Computed values

Compound & Space group & Theory & Compression modulus [GPa] \\
\hline
rhombohedral TbGeSe$_3$ & R$\bar{3}$ & r²SCAN+D4 & 25 \\
monoclinic Tc$_3$NiPd$_2$ & P2$_1$/m & r²SCAN & 250 \\
cubic CsUO$_3$ & Pm$\bar{3}$m & r²SCAN & 143 \\
tetragonal YGeS & P4/nmm & r²SCAN+rVV10 & 89 \\